LAK on r²SCAN geometries run on non-crystalline InGaZnO4, O atom (bonded to 2 In and 1 Ga; to 3 In and 1 Ga without the defect; 2.63 Å from the defect) at an O vacancy holding one H (charge +1; as H on metal; the missing O was bonded to 1 In, 2 Ga and 1 Zn; nearest metals Ga at 1.8 Å, Zn at 2.1 Å, In at 2.3 Å, Ga at 2.3 Å and Ga at 3.4 Å) (remark: such values missed their lab check; a learned potential made the glass; the sign means little, as η is near 1) finished: quadrupole coupling C_Q of ¹⁷O = -4.53 MHz